Computed values

Crystal & Symmetry & Case & expt. & Theory & Remark & Result \\
\hline
SnGeSi14 & Cm & - & - & TPSS & doubtful: it includes the strain energy of another functional's geometry & formation energy from the elements 0.06 eV/atom \\
LiF & - & (001) slab, about 10 Å thick, with Ag for the outermost Li & - & MS2 & doubtful: the gap is so narrow that the bands may be crossed or inverted & computed lowest direct band-gap energy E_dir 0.118 eV \\
HfZrCl8 & P2 & - & - & PBE+D3(BJ) & - & average nearest-neighbor distance for chlorine atoms 2.403 Å \\
NaCrO2 & C2/m & neutral Na vacancy, 32-atom cell & - & DFT (PBEsol) & - & average nearest-neighbor outward relaxation at the defect site 0.046 Å; maximum host-atom displacement Δr_max 0.126 Å \\
wurtzite AlAs & P63mc & (10-10) surface, 10.4 Å film & bulk AlAs (F-43m): smallest direct gap 2.9 eV (300 K) & r2SCAN meta-GGA & - & computed lowest direct band-gap energy E_dir 2.100 eV \\
As2Se3 & C2/m & neutral Se vacancy defect (site 2 of 3), 30-atom cell & - & r2SCAN+D3(BJ) & - & average nearest-neighbor outward relaxation at the defect site 0.082 Å; maximum host-atom displacement Δr_max 0.683 Å \\
BaSrZnWO6 & F-43m & - & - & MACE-MPA-0 (machine-learned potential) & doubtful: the cell and its end members may not have kept one structure & formation energy referenced to the Fm-3m phases of Ba2ZnWO6 and Sr2ZnWO6 7.582 meV per atom \\
LiAg2 & P2/m & neutral Li vacancy defect, 24-atom cell, Li-rich & - & PET-OMAD-S (machine-learned potential) & - & ΔEf 1.25 eV \\
antifluorite K2Se & - & (1 1 1) surface, 17.2 Å film & - & r2SCAN meta-GGA & doubtful: it includes the strain energy of another functional's geometry & E_surf 0.15 J m-2 \\
ZrSnS2Se2 & Pm & 2D slab, 1 layer & - & DFT-LDA & - & D(E) averaged from about 0.2 eV below to about 0.2 eV above EF 0.194 states/eV per atom \\
GeBiSb3Se7 & P3m1 & Ti-on-Sb substitution (site 2 of 3), 1 in 12 & - & rVV10 & doubtful: the moment doesn't fit the electron count, so bands are partly filled on this k-mesh & total spin moment per cell 0.769 μ_B; max. atomic spin moment ms 0.629 μ_B \\
BiIn2SbTe6 & Cm & - & - & PET-OMat-S+D3(BJ) (machine-learned potential) & without LO-TO splitting & ω_max(Γ) 153 1/cm \\
Zn2SeTe & P3m1 & P-on-Se substitution (site 2 of 3), 1 in 9 & - & DFT (PBE) & - & substitution energy 1.59 eV \\
FeCo5 & P-6m2 & (11-20) surface, 3.7 Å film & - & DFT (PBEsol) & doubtful & near-EF spin polarization -67.95 % \\
Be3ZnO4 & Amm2 & N substituting for O (next to 4 Be), 1 in 16 & - & DFT (PBEsol) & - & computed widest band gap in the vicinity of the Fermi level 2.821 eV; computed HOMO-LUMO energy gap ΔEHL 0.590 eV \\
MgLaGa & P31m & neutral La vacancy defect, 27-atom cell & - & rev-vdW-DF2 & - & D(E) averaged from about 0.4 eV below to about 0.4 eV above EF 0.543 states/eV per atom \\
α-SnS & - & (1 1 0) surface, 5.7 Å film & SnS (Pnma): ionisation energy 4.71 eV (single crystal, 300 K, XPS) & rev-vdW-DF2 & - & ionisation energy 5.49 eV \\
NbSSe & R3m & 2D slab, 3 layers & - & LDA (VWN) & - & D(E) averaged from about 0.2 eV below to about 0.2 eV above EF 0.892 states/eV per atom \\
CdZnS2 & P3m1 & neutral Zn interstitial, 36-atom cell, from the pure elements & - & MACE-MPA-0+D3(BJ) (machine-learned potential) & - & ΔEf 1.94 eV \\
Ga4As3P & P-43m & - & - & PET-OMAD-S (machine-learned potential) & - & bulk modulus K 67 GPa \\
NbWTe4 & Pmn21 & - & - & PBE+D3(BJ) & - & unit-cell parameter a 3.496 Å; length of lattice vector b 6.456 Å; cell length c 13.12 Å; density ρ 8.827 g/cc; mean nearest-neighbor separation 2.752 Å; average interlayer distance d 6.561 Å \\
WMoIrCo5 & Amm2 & - & - & DFT-LDA & - & net magnetization 0.00 μB per atom \\
Cs3SrPb2Cl9 & P-3m1 & - & - & DFT (PBEsol) & - & volume 35.5 A^3/atom \\
NaLiSeS & P3m1 & - & - & revPBE & - & formation energy from the elements -0.86 eV/atom \\
GeSc2SeTe3 & Imm2 & - & - & DFT (PBE) & doubtful: the gap is so narrow that the bands may be crossed or inverted & computed electronic band gap 0.08 eV \\
β-NaFeO2-type ZnGeN2 & - & (0 1 0) surface, 16.2 Å film & - & DFT (PBEsol) & doubtful: it includes the strain energy of another functional's geometry & E_surf 1.77 J m-2 \\
LaRu3SiSb & P-6m2 & (11-20) surface, 8.6 Å film & - & DFT (PBEsol) & - & mean nearest-neighbor separation 2.574 Å; slab thickness between the outermost nuclei 8.023 Å; minimum interatomic distance 2.361 Å \\
Ge2N2O & Cmc21 & (0 1 0) surface, 11.7 Å film & - & WC & - & conduction band minimum below the vacuum level 5.00 eV \\
Ti8CN7 & Cmmm & - & - & DFT (PBEsol) & - & D(E) averaged from about 0.4 eV below to about 0.4 eV above EF 0.392 states/eV per atom \\
BaSrTiHfO6 & I-4 & - & - & RPBE & doubtful & hole effective mass (harmonic mean over directions) 1.411 m0 \\
InSb & Cmcm & Sn-on-In substitution (next to 6 Sb), 1 in 12 & - & DFT (PBE) & - & substitution energy 0.11 eV \\
Sn2Si3C4Ge & Cm & neutral C vacancy defect (site 2 of 4), 30-atom cell, from the pure elements & - & PET-OMat-S (machine-learned potential) & - & ΔEf 1.00 eV \\